Computed values

[RPBE//rev-vdW-DF2] the reaction cyclo[CH(SiI2)CHCHCHCH]* → cyclo[CH(SiI)CHCHCHCH]* + I* on Si-terminated C54-TiSi2(111) (remark: not checked against measurements): reaction energy (each species adsorbed separately) = -0.29 eV
[HSE06 on r2SCAN geometries] non-crystalline InGaZnO₄, In atom (neighbours O at 2.11, 2.11, 2.12 and 2.17 Å; nearest metal Zn at 3.06 Å; 2.14 Å from the defect) at an O vacancy (charge +1; the missing O was bonded to 2 In, 1 Ga and 1 Zn; nearest metals In at 2.1 Å, In at 2.2 Å, Ga at 2.4 Å, Zn at 2.5 Å and In at 3.2 Å) (remark: a learned potential made the glass; this form is never the stable one in HSE06): net s spin on the atom (in its PAW sphere) = 0.051 electrons, net p spin on the atom (in its PAW sphere) = 0.035 electrons, net d spin on the atom (in its PAW sphere) = 0.012 electrons
[DFT-r2SCAN] 4H-silicon carbide, Niᵢ diffusion, path: the lowest for long-range travel within one plane, charge 0 (remark: it may have changed its form; not checked against measurements): migration barrier at +2% biaxial strain in the (001) plane = 1.615 eV
[rev-vdW-DF2] reaction CH₂CH* → C₂H₂* + H* on Ru/Si-terminated CsCl-type RuSi(110) (remark: not checked against measurements): reaction energy (each species adsorbed separately) = 0.51 eV
[r2SCAN+rVV10] Sn_3 on α-cristobalite SiO₂(101) with 4.9 F/nm², most stable isomer lying flat on the surface: shortest Sn-Sn distance within the cluster = 2.84 Å, shortest distance to a surface F atom = 3.57 Å, net Bader charge on the cluster = 0.11 e, net Hirshfeld spin moment on the cluster = 1.9 μB, adhesion energy against the free cluster frozen in this shape (positive if bound) = 0.36 eV
[r2SCAN+rVV10//rev-vdW-DF2] the reaction star-C4* → CCC* + C* on Ru(10-15), star-C4: three bare carbon atoms around a fourth (remark: not checked against measurements): reaction energy (each species adsorbed separately) = -1.22 eV
[HSE06+rVV10 on r2SCAN+rVV10 geometries] single Bi atom on free-standing monolayer 1H-MoS₂ with a V_MoS6 vacancy complex (one Mo and its six S neighbours missing) (remark: the same calculation in r2SCAN+rVV10 missed its lab check; the empty opening is metastable): binding energy (at its deepest site, against the free atom, positive if bound) = 6.62 eV, energy relative to an adatom on the pristine sheet (at its deepest site) = -6.26 eV
[harmonic transition-state theory on rev-vdW-DF2] the reaction H2* → 2 H* on Rh(111) precovered with 3.0 CH2CHCH2 per nm², 1.01 nm² cell (remark: this method missed its lab check on clean surfaces' barriers): log10 of the backward rate constant in s⁻¹ (300 °C, per site at unit coverages) = 7.5, log10 of the reaction probability per collision from the gas (300 °C, if the layer doesn't block it) = 0.0
[r2SCAN+rVV10] bare Si₀.₅Ge₀.₅(100) in the p(2×2) buckled-dimer reconstruction, lateral cell area: 1.22 nm² (remark: one random arrangement of the alloy): highest occupied level of the slab (relative to vacuum) = -5.30 eV, lowest unoccupied level of the slab (relative to vacuum) = -4.73 eV
[HSE06-D3(BJ)//r2SCAN+rVV10] a-HfO₂ with an OH site density of 6.7 sites/nm², reaction O-H* + Ru(PhEt)(Et-chd) → O-Ru(Et-chd)(PhEt·H)* (Ru(PhEt)(Et-chd) = (1-ethyl-1,4-cyclohexadiene)(ethylbenzene)ruthenium), lateral cell area: 1.19 nm² (remark: r2SCAN+rVV10 missed its lab check on barriers; a lower path may exist; crowded by its periodic images; one patch of a glass that a learned potential made): activation barrier (from the adsorbed state) = 2.09 eV, transition-state energy (relative to the separated reactants) = 0.44 eV
[r2SCAN-D4//ωB97X-D3(BJ)] the gas-phase ion-pair formation e⁻ + GeMe3(OiPr) → GeMe3⁻ + OiPr⁺ (rearranged) + e⁻ (remark: not checked against measurements): thermochemical threshold energy at 0 K = 8.37 eV
[DFT-r2SCAN] amorphous indium zinc oxide with an atomic In:Zn ratio of 1:3, O atom (bonded to 1 In and 3 Zn; 3.75 Å from the defect) at interstitial H (charge -1; as a hydroxyl; nearest metals Zn at 2.4 Å, In at 2.5 Å, Zn at 2.6 Å, In at 2.6 Å and Zn at 2.8 Å) (remark: not checked against measurements; a learned potential made the glass; metals trap two of the electrons, and in HSE06 such forms are almost never as stable as charge +1; includes a lasting rearrangement of the glass; without the cell's charged background, about 0.2 eV higher per unit of positive charge; with the core hole its sign may differ): initial-state O 1s binding-energy shift (relative to its element's mean in the defect-free film) = -0.18 eV, initial-state O 1s binding-energy shift (relative to the same atom without the defect) = -0.20 eV
[rev-vdW-DF2//r2SCAN+rVV10] α-AlF₃(112̄0) surface, reaction Al(PMe3)* + 3 F* → Al vacancy + AlF3(PMe3)(g) at a top Al atom (originally bonded to 5 F), lateral cell area of 1.39 nm² (remark: not checked against measurements): desorption energy of the etch product = 3.58 eV
[r2SCAN+rVV10] β-Si₃N₄(0001) termination carrying 6.0 NH₂ + 6.0 NH per nm², surface Si atom (bonded to 3 N, and to O of the adsorbate; 1.4 Å below the adsorbate-free surface's top heavy atom) beside reacted MeCHO (turned into C2H6NO (with NH2 from the slab, on Si)), adsorption density 0.67 nm⁻² (remark: other products may be lower): shortest bond length Si-N = 1.71 Å, longest bond length Si-N = 1.73 Å, bond length Si-O (to the adsorbate) = 1.65 Å
[rev-vdW-DF2//r2SCAN+rVV10] clean (111) surface of platinum, reaction Mo(C6H6)2 → C12H11Mo* + H* (by C-H scission), lateral cell area: 1.07 nm² (remark: r2SCAN+rVV10 missed its lab check on barriers; crowded by its periodic images; its electronic state is in doubt; the adsorbed molecule has a nearly broken bond): activation barrier (from the adsorbed state) = 1.31 eV
[r2SCAN with semicore states] amorphous indium gallium oxide with an atomic In:Ga ratio of 1:5, O atom (bonded to 1 In and 2 Ga at 1.86 to 2.05 Å), defect-free quenched configuration #1 (remark: such values missed their lab check; a learned potential made the glass): quadrupole coupling C_Q of ¹⁷O = 5.58 MHz
[transition-state theory on rev-vdW-DF2//r2SCAN+rVV10] amorphous Al2O3 with 7.2 OH per nm², reaction O-H* + HfCl4 → O-HfCl3* + HCl at a full inhibitor layer of aniline (bound by aniline + OH* → C6H6N* + H2O; 4.5 per nm²), 1.11 nm² cell, gas at 10 Pa (remark: not checked against measurements; from a constrained structure, not a true saddle; one patch of a glass that a learned potential made; other bonds change too; the slab has a lower form; with estimated vibrations): log10 of the rate constant of the reaction from the adsorbed state in s⁻¹ (250 °C) = -36.2
[r2SCAN-D4//ωB97X-D3(BJ)] the gas-phase dissociation HfCl4(OH2) → HfCl4 + H2O (remark: not checked against measurements): bond dissociation energy at 0 K = 0.62 eV
[DFT-r2SCAN] H interstitial in amorphous In-Ga-Zn-O (In:Ga:Zn = 3:1:1), charge +1, as a hydroxyl whose O is bonded to In at 2.24 Å, In at 2.33 Å, In at 2.37 Å, Zn at 2.49 Å, with the next O 2.22 Å from H (remark: a learned potential made the glass; this method's wavenumbers just missed their lab check): harmonic O-H stretch wavenumber = 3611 cm-1, O-H bond length = 0.972 Å, Bader charge of H = 0.58 e
[harmonic transition-state theory on optB88-vdW//rev-vdW-DF2] splitting of Al(CH₃)₂I* into co-products Al(CH₃)I* and CH₃* on the (321) face of molybdenum (remark: the same calculation in rev-vdW-DF2 missed its lab check on barriers; the saddle is mainly another motion than the bond's breaking; a reactant or product has no intact minimum; further bonds break past the saddle): log10 of the forward rate constant in s⁻¹ (200 °C) = 12.7, log10 of the forward rate constant in s⁻¹ (300 °C) = 12.7, log10 of the forward rate constant in s⁻¹ (400 °C) = 12.8, log10 of the reaction probability per collision from the gas (300 °C) = 0.0
[rev-vdW-DF2 with HSE06 band edges] c-indium(III) oxide, P in an interstitial position (Pᵢ), each chemical potential set to the energy per atom of the pure element (remark: a lower state may be missing; an unsure finite-size correction; not checked against measurements): formation energy with Fermi level in mid gap = -2.30 eV, most stable charge with Fermi level in mid gap = 5 e
[r2SCAN+rVV10 + spin-orbit coupling] hafnium vacancy in free-standing single-layer 1T-HfS₂ (remark: the same atoms are lower as another defect; such values missed their lab check): transition level above valence band (+2/0) = -0.18 eV, transition level below conduction band (+2/0) = 1.74 eV, transition level relative to the vacuum level (+2/0) = -6.82 eV
[B3LYP-D4/C-PCM] first intermediate in the aqueous cleavage of the Si-O bond of Si(OSiH3)(OH)F-OSiH3 (a cluster model of SiO2) by water, 3 further explicit waters, in pure water, associative path; at this point: adduct: Si-O distance (bond to the leaving group) = 1.651 Å
[r2SCAN+rVV10//rev-vdW-DF2] monoclinic MoO₂Br₂ (molybdenum dibromide dioxide) (space group Cc) (remark: not checked against measurements; has imaginary modes): harmonic enthalpy of formation at 298 K (from solid Mo and O2 gas at 1 bar and Br2 gas at 1 bar) = -1.529 eV/atom